TASK on r2SCAN geometries predicts that ZnTe (F-43m) with Cl on 3.12% of the Te sites (5.6×10²⁰ cm⁻³) (periodic array of neutral dopants, at the undoped r2SCAN+rVV10 lattice, no spin-orbit coupling) (remark: the same calculation in HSE06 missed its lab check) has an electron Drude effective mass of 0.297 mₑ and a ħω_p of 1.61 eV.